First-principles data

| compound | symmetry | system | functional | remark | result |
|---|---|---|---|---|---|
| TaAl3 | I4/mmm | on the lattice of HfAl3 | r²SCAN | doubtful | c-axis Drude plasma frequency 2.119 eV |
| Ti2NbCN2 | #139 | - | GGA-PBEsol | doubtful | c-axis Drude plasma frequency 4.154 eV |
| AlB2-type HfB2 | P6/mmm | - | GGA-PBEsol | doubtful | c-axis Drude plasma frequency 4.587 eV |
| TiRhCoAl | #99 | - | GGA-PBEsol | doubtful | c-axis Drude plasma frequency 2.168 eV |
| HfWCN | #156 | with the lattice vectors of NbWCN | GGA-PBEsol | doubtful | c-axis Drude plasma frequency 1.301 eV; ρ_0λ along c 118.6 10⁻¹⁶ Ω m² |
| IrPtAg2 | #123 | - | revTPSS | - | c-axis Drude plasma frequency 4.381 eV; product of resistivity and electron mean free path, averaged over directions 7.188 10⁻¹⁶ Ω m²; ab-plane ρ × λ 5.701 10⁻¹⁶ Ω m²; ρ_0λ along c 15.03 10⁻¹⁶ Ω m² |
| rock-salt ZrC | Fm-3m | +1.5% biaxial strain in the (001) plane | r²SCAN | doubtful | c-axis Drude plasma frequency 3.183 eV |
| NbVC | #156 | - | GGA-PBEsol | doubtful | c-axis Drude plasma frequency 2.760 eV |
| Ta2CuAl | #123 | - | r²SCAN | doubtful | c-axis Drude plasma frequency 3.206 eV; ρ_0λ along c 22.98 10⁻¹⁶ Ω m² |
| BaAl4 | #139 | - | GGA-PBEsol | doubtful | c-axis Drude plasma frequency 2.478 eV; ρ_0λ along c 51.60 10⁻¹⁶ Ω m² |
| AlB2-type TiB2 | #191 | biaxially strained by +2% in the (0001) plane | r²SCAN | doubtful | c-axis Drude plasma frequency 3.273 eV |
| PtAl4 | I4/mmm | - | r²SCAN | doubtful | c-axis Drude plasma frequency 5.697 eV; ρ_0λ along c 16.59 10⁻¹⁶ Ω m² |
| Hf2CuAl | P4/mmm | on the lattice of Ti2CuAl | GGA-PBEsol | doubtful | c-axis Drude plasma frequency 3.639 eV; ρ_0λ along c 24.10 10⁻¹⁶ Ω m² |
| VWCS | #160 | - | r²SCAN | doubtful | c-axis Drude plasma frequency 4.201 eV |
| LiTiTe2 | P-3m1 | - | GGA-PBEsol | - | c-axis Drude plasma frequency 1.581 eV; product of resistivity and electron mean free path, averaged over directions 21.55 10⁻¹⁶ Ω m²; ab-plane ρ × λ 16.17 10⁻¹⁶ Ω m²; ρ_0λ along c 64.62 10⁻¹⁶ Ω m² |